Q: What does rVV10 give for Ge4S2TeSe (Pm) (3 + 3 superlattice)?
A: The average distance d_avg from Te to the 3 nearest atoms is 2.802 angstrom and the average distance d_avg from Se to the 3 nearest atoms is 2.635 angstrom.